Compound, Case, Method, Remark, Result
non-crystalline Ga-Zn oxide of metal composition Ga:Zn = 1:2, "Zn atom (bonded to 5 O; 3.92 Å from the defect) at an O vacancy holding one H (charge +1; as H on metal; the missing O was bonded to 1 Ga and 2 Zn; nearest metals Ga at 1.7 Å, Zn at 2.0 Å, Zn at 2.1 Å, Ga at 3.0 Å and Zn at 3.4 Å)", DFT (r2SCAN), such values missed their lab check; a learned potential made the glass, ⁶⁷Zn NQCC (C_Q) 26.1 MHz; η_Q 0.84
non-crystalline Ga-Zn oxide of metal composition Ga:Zn = 1:5, "Zn atom (bonded to 4 O; 3.69 Å from the defect) at an O vacancy (charge 0; the missing O was bonded to 2 Ga and 1 Zn; nearest metals Ga at 1.5 Å, Ga at 1.5 Å, Zn at 2.1 Å, Zn at 3.0 Å and Zn at 3.4 Å)", LAK on r²SCAN geometries, such values missed their lab check; a learned potential made the glass, ⁶⁷Zn NQCC (C_Q) 26.7 MHz
non-crystalline In-Zn oxide of metal composition In:Zn = 1:5, "Zn atom (bonded to 4 O; 3.82 Å from the defect) at interstitial H (charge -1; as a hydroxyl; nearest metals Zn at 2.2 Å, Zn at 2.3 Å, Zn at 2.4 Å, Zn at 2.4 Å and Zn at 2.5 Å)", HSE06 on r²SCAN geometries, "such values missed their lab check; a learned potential made the glass; metals trap two of the electrons, and in HSE06 such forms are almost never as stable as charge +1; includes a lasting rearrangement of the glass", ⁶⁷Zn NQCC (C_Q) 23.5 MHz